Calculated properties

Calculations on Sb substituting for Ge (3-fold site) in Ca3Ag2Ge4 (space group C2/m) (1 in 12) with PBEsol yield a density of states within about 0.4 eV of the Fermi energy of 0.366 states/eV per atom.
Calculations on a neutral Al-on-Au antisite in ZrAuAl2 (space group P4/mmm) (32-atom cell) with rVV10 yield a density of states within about 0.4 eV of the Fermi energy of 0.375 states/eV per atom.
With r2SCAN, we obtain for a neutral Mg antisite on the In site (site 1 of 3) in intermetallic Mg4AgIn5 (space group P4/mmm) (40 atoms/cell) a density of states within about 0.4 eV of the Fermi energy of 0.370 states/eV per atom.
With LDA, we obtain for a neutral Si vacancy in NpNi2Si2 (space group I4/mmm) (40-atom cell) a density of states within about 0.4 eV of the Fermi energy of 1.754 states/eV per atom, a spin polarization near the Fermi level of 1.52 %, a net spin magnetisation per cell of 0.259 μ_B and a largest local magnetic moment (spin contribution) of 3.176 μ_B.
Calculations on P at the N position in IN2Sr2 (space group C2/c) (1 out of 12) with HSE06 (remark: doubtful: the cells may differ in a second way, such as a distortion that only some of them made, so their differences needn't come from the stated change) yield a density of states within about 0.4 eV of the Fermi energy of 0.126 states/eV per atom.
Calculations on Zr at the Y position in YRh2GaSi (yttrium rhodium gallium silicide) (space group P4/nmm) (1 out of 8) with PBEsol yield a density of states within about 0.4 eV of the Fermi energy of 0.486 states/eV per atom.
Calculations on intermetallic YRhAuAg (space group Pmmm) with mTASK (remark: doubtful) yield a density of states within about 0.4 eV of the Fermi energy of 0.187 states/eV per atom.
With r2SCAN, we obtain for Sn at the Co position (12-fold site) in intermetallic Co2Al5 (space group P63/mmc) (1 out of 8) a density of states within about 0.4 eV of the Fermi energy of 0.353 states/eV per atom.
With PBEsol, we obtain for intermetallic Mg9GaSn2 (space group P4/mmm) a density of states within about 0.4 eV of the Fermi energy of 0.385 states/eV per atom.
With PBEsol, we obtain for AsScSeY (space group R3m) a density of states within about 0.4 eV of the Fermi energy of 0.457 states/eV per atom.
With HSE06, we obtain for Sn at the Sb position (next to 6 Zr) in HfZrBiSb (hafnium zirconium bismuth antimonide) (space group P-3m1) (1 out of 8) a density of states within about 0.4 eV of the Fermi energy of 0.318 states/eV per atom.
With r2SCAN+rVV10, we obtain for a neutral Te-on-Sn antisite in AgCuSnTe3 (space group P21/m) (24-atom cell) a density of states within about 0.4 eV of the Fermi energy of 0.474 states/eV per atom.
With HSE03, we obtain for Fe at the Al position (next to 8 Al and 4 W) in intermetallic W4PtCuAl10 (space group I4/mmm) (x_Fe = 5%) a density of states within about 0.4 eV of the Fermi energy of 0.244 states/eV per atom, a spin polarization near the Fermi level of -25.22 %, a net spin magnetisation per cell of 5.613 μ_B and a largest local magnetic moment (spin contribution) of 3.411 μ_B.
Calculations on a neutral vacant Ru site (site 2 of 2) in intermetallic Ti5Ru4Ga (space group P4/mmm) (40 atoms/cell) with r2SCAN yield a density of states within about 0.4 eV of the Fermi energy of 0.457 states/eV per atom.
With PBEsol, we obtain for ordered Cs0.75Rb0.25Hg (space group P1) a density of states within about 0.4 eV of the Fermi energy of 0.666 states/eV per atom and a CsHg–RbHg mixing energy (P-1 endmembers as reference) of 1.331 meV/atom.
Calculations on a neutral vacant Sc site (next to 2 Se) in Sc6SeTe2 (space group C2/m) (27 atoms/cell) with r2SCAN yield a density of states within about 0.4 eV of the Fermi energy of 0.789 states/eV per atom.